Simulation summary

compound, space group, case, method, remark, net spin on the atom (in its Voronoi cell) [electrons]
HfO2, Pca21, "Ti on Hf's site next to Y on Hf's site, charge 0, spin 1/2, about C1 symmetry, nucleus: Y with 7 O at 2.14 to 2.55 Å, part of the defect, 4.67 Å from the atom with the most spin", r²SCAN on HSE06 geometries, "a lower, rearranged state exists; the electron may be partly the host's own", 0.003
4H-SiC, "P6₃mc, hexagonal", "Hg-for-Si substitution (Hg_{Si}), 4H polytype, charge +1, spin 3/2, on the hexagonal site of Si, about C3v symmetry, nucleus: Si with 4 C at 1.86 to 1.88 Å, 1.86 Å from the atom with the most spin, mean of 3 alike, the higher in isotropic coupling's size of 2 such", DD-PBE0 on HSE06 geometries, -, 0.010